DFT results

hexagonal EuTiCr3As5 (space group #186)
functional: r²SCAN
formation energy: -0.7 eV/atom

monoclinic Ag2Be2SnS5 (space group #4)
functional: r2SCAN+rVV10
volume: 20 Å³/atom